[PBE0-D3(BJ)//ωB97X-D3(BJ)] gas-phase dissociation SbHMe2 → SbMe2 + H (remark: not checked against measurements): dissociation energy at 0 K = 2.71 eV